DFT results

At the hybrid DFT (HSE06) level, a C atom occupying a Sb lattice site in orthorhombic Sb₂S₃ (4c site, 5-fold coordinated by sulfur, average site–S distance 2.70 Å) shows a shortest C–S separation, defect charge +1 of 1.69 Å, a C off-site displacement, q = +1 of 1.35 Å, a shortest C–S separation, defect charge 0 of 1.73 Å, a C off-site displacement, q = 0 of 1.25 Å, a shortest C–S separation, defect charge -1 of 1.72 Å and a C off-site displacement, q = -1 of 1.12 Å.